DFT results

bare wurtzite ZnO(10-10), surface Zn atom (bonded to 3 O, and to O of the adsorbate; 0.1 Å above the adsorbate-free surface's top heavy atom) beside reacted acetic acid (split into C2H3O2 (on Zn) and H (on O)), coverage 0.75 per nm² / HSE06 ΔSCF on r2SCAN+rVV10 geometries (remark: other products may be lower) / Zn 2p3/2 CLS relative to the substrate component -0.02 eV